We ran PBEsol+DMFT on Tl2MnSnTe4 in I-42m (ε_biax = -2% in the (001) plane) and found that its theoretical band gap E_g is 0.7 eV.
When FeNiTi2O6 in R3 is calculated with GGA-PBEsol, the spectral reflectance at 589 nm is 29.25 %, the n(589 nm) is 3.235, the k at 589 nm is 0.596, the n(193 nm) is 1.679 and the k at 193 nm is 1.206.
When Fr2KGaCl6 in Fm-3m is calculated with HSE, the V/N is 32 Å³ per atom.
When VPd5As in P4/mmm is calculated with HSE (remark: doubtful: the cell isn't fully relaxed), the theoretical band gap E_g is 0.0 eV.